Computed values

[r²SCAN+rVV10] amorphous SiO2 with 4.1 OH per nm², reaction O-H* + Hf(MeCp)2Me(OMe) → O-Hf(MeCp)2Me* + MeOH (Hf(MeCp)2Me(OMe) = methoxo(methyl)bis(methylcyclopentadienyl)hafnium) at a full inhibitor layer of acetic acid (bound by AcOH + OH* → C2H3O2* + H2O; 3.4 per nm²), less one molecule per cell,, 1.45 nm² cell (remark: one patch of a glass that a learned potential made; the slab has a lower form): reacting H-O distance at the transition state (shorter of two) = 1.07 Å, reacting H-O distance at the transition state (longer of two) = 1.35 Å, reacting Hf-O distance at the transition state (shorter of two) = 2.19 Å, reacting Hf-O distance at the transition state (longer of two) = 2.66 Å
[r²SCAN+rVV10] amorphous Si3N4 surface with 4.3 NH2 nm⁻² and 4.3 NH nm⁻², reaction [CH2O3S]H* + RuO4 → [CH2O3S]ORuO2(OH)* at a full inhibitor layer of methanesulfonic acid (bound by MeSO3H + NH2* → CH3SO3* + NH3; 3.4 per nm²), less one molecule per cell,, 1.16 nm² surface unit cell (remark: an unconfirmed saddle; one patch of a glass that a learned potential made; the slab has a lower form): reacting H-O distance at the transition state = 1.10 Å, reacting C-O distance at the transition state = 2.13 Å, reacting C-H distance at the transition state = 1.52 Å
[r²SCAN+rVV10] amorphous Al2O3 with 7.2 OH per 100 Å² of surface, reaction O-H* + AlMe2(OiPr) → O-AlMe2* + iPrOH (AlMe2(OiPr) = isopropoxodimethylaluminium) at a full inhibitor layer of acetic acid (bound by AcOH + OH* → C2H3O2* + H2O; 5.4 per nm²), 1.11 nm² surface unit cell (remark: one patch of a glass that a learned potential made; the reference layer relaxed to a lower form; the slab has a lower form): reacting H-O distance at the transition state (shorter of two) = 1.22 Å, reacting H-O distance at the transition state (longer of two) = 1.22 Å, reacting Al-O distance at the transition state (shorter of two) = 1.85 Å, reacting Al-O distance at the transition state (longer of two) = 1.92 Å
[r²SCAN+rVV10] bare Pt(111) surface, reaction [C5H6O2]H* + MoO2Cl2 → [C5H6O2]MoOCl2(OH)* at a full inhibitor layer of acetylacetone (enol) (bound by Hacac → C5H7O2* + ½ H2; 2.4 per nm²), 1.67 nm² surface unit cell: reacting H-O distance at the transition state (shorter of two) = 1.18 Å, reacting H-O distance at the transition state (longer of two) = 1.24 Å, reacting Mo-O distance at the transition state = 2.79 Å
[r²SCAN+rVV10] amorphous HfO2 with 6.7 OH per 100 Å² of surface, reaction O-H* + Hf(MeCp)2Me(OMe) → O-Hf(MeCp)2Me* + MeOH (Hf(MeCp)2Me(OMe) = methoxo(methyl)bis(methylcyclopentadienyl)hafnium) at a full inhibitor layer of (dimethylamino)trimethylsilane (bound by SiMe3(NMe2) + H* → SiC3H9* + C2H7N; 2.5 per nm²), 1.19 nm² surface unit cell (remark: a surface atom is drawn up, over an unknown barrier; an unconfirmed saddle; one patch of a glass that a learned potential made): reacting H-O distance at the transition state (shorter of two) = 1.14 Å, reacting H-O distance at the transition state (longer of two) = 1.26 Å, reacting Hf-O distance at the transition state (shorter of two) = 2.22 Å, reacting Hf-O distance at the transition state (longer of two) = 2.27 Å
[r²SCAN+rVV10] bare Ru(0001), reaction [C5H6O2]H* + Hf(OtBu)4 → [C5H6O2]Hf(OtBu)3* + tBuOH (Hf(OtBu)4 = tetrakis(tert-butoxo)hafnium) at a full inhibitor layer of acetylacetone (enol) (bound by Hacac → C5H7O2* + ½ H2; 2.5 per nm²), less one molecule per cell,, 1.57 nm² cell (remark: an unconfirmed saddle): reacting H-O distance at the transition state (shorter of two) = 1.03 Å, reacting H-O distance at the transition state (longer of two) = 1.50 Å, reacting Hf-O distance at the transition state (shorter of two) = 2.15 Å, reacting Hf-O distance at the transition state (longer of two) = 2.97 Å
[r²SCAN+rVV10] model native oxide of Cu: Cu2O(100), bridging OH coverage 5.6 per nm², reaction Ru(EtCp)2 → C14H17Ru* + H* (by C-H scission, and then H2O leaves to the gas; Ru(EtCp)2 = bis(ethylcyclopentadienyl)ruthenium) at a full inhibitor layer of bis(dimethylamino)dimethylsilane (bound by SiMe2(NMe2)2 + H* → SiC4H12N* + C2H7N; 1.4 per nm²), 1.43 nm² surface unit cell: reacting H-O distance at the transition state = 1.31 Å, reacting C-Cu distance at the transition state = 1.96 Å, reacting C-H distance at the transition state = 1.37 Å, reacting O-Cu distance at the transition state = 2.68 Å